monoclinic Ba2SbVO6 in #6 by r²SCAN -> density of states within about 0.4 eV of the Fermi level 0.121 states/eV per atom, spin polarisation near the Fermi level 64.64 %, largest spin moment on one atom 0.662 μB
trigonal CaCdSn intermetallic in #157, neutral V_Sn center (next to 6 Ca and 3 Cd), 27-site supercell by GGA-PBE -> density of states within about 0.4 eV of the Fermi level 0.236 states/eV per atom
rock-salt LaAs in Fm-3m, neutral La vacancy, 32-atom cell by r²SCAN -> density of states within about 0.4 eV of the Fermi level 0.356 states/eV per atom
triclinic Ni3Al4 intermetallic in #2 by GGA-PBE -> density of states within about 0.4 eV of the Fermi level 0.503 states/eV per atom
CaHfAs2 in R-3m, neutral O interstitial, under -0.5% of biaxial strain in the (0001) plane ({111} on the underlying cubic axes), 28-atom cell by TPSS -> density of states within about 0.4 eV of the Fermi level 0.181 states/eV per atom
Mg3ZnIn2 in P-62m by GGA-PBE (remark: doubtful) -> density of states within about 0.4 eV of the Fermi level 0.421 states/eV per atom
cubic HfZr3N4 (hafnium zirconium nitride) in #221, S_N center (next to 6 Zr), 1 in every 32 substituted by LAK -> density of states within about 0.4 eV of the Fermi level 0.301 states/eV per atom
monoclinic Pt2Pd2GeSi3 in #6, Bi_Si center (site 3 of 3), doped with 16.7% bismuth, biaxially strained by -1.6% in the ordered crystal's own (001) plane by GGA-PBE -> density of states within about 0.4 eV of the Fermi level 0.371 states/eV per atom
C15 HfW2, Zr_Hf center, 1 in every 8 substituted by GGA-PBEsol -> density of states within about 0.4 eV of the Fermi level 0.452 states/eV per atom
hexagonal HfZr3 intermetallic in #187, neutral V_Zr center (next to 12 Zr), 36-site supercell by LAK -> density of states within about 0.4 eV of the Fermi level 0.799 states/eV per atom
tetragonal KCoMnAs2 (potassium cobalt manganese arsenide) in #119, neutral V_Mn center, 25-site supercell by GGA-PBEsol (remark: doubtful) -> density of states within about 0.4 eV of the Fermi level 0.579 states/eV per atom, spin polarisation near the Fermi level -33.22 %, net spin moment of the cell 5.892 μB, largest spin moment on one atom 1.854 μB
NbWSSe3 in P3m1, neutral Se-on-S antisite, 24-atom cell by r2SCAN+D3(BJ) -> density of states within about 0.4 eV of the Fermi level 0.335 states/eV per atom
monoclinic Ge8SnSi in #8 by GGA-PBEsol -> density of states within about 0.4 eV of the Fermi level 0.051 states/eV per atom, highest zone-centre vibration of the computed cell 373.9 cm⁻¹, energy of mixing from Ge4Si and Ge4Sn in the Imm2 structure 4.778 meV/atom
tetragonal Nb2CrB2 (niobium chromium boride) in #127, neutral N_i center, 30-site supercell by r²SCAN -> density of states within about 0.4 eV of the Fermi level 0.389 states/eV per atom
trigonal PbSiGe2 in #156, neutral Pb_Ge center (next to 3 Ge and 1 Si), 36-site supercell by GGA-PBEsol -> density of states within about 0.4 eV of the Fermi level 0.166 states/eV per atom
NbGa3 in I4/mmm, Mo substituting for Nb, 20% Mo by r²SCAN -> density of states within about 0.4 eV of the Fermi level 0.211 states/eV per atom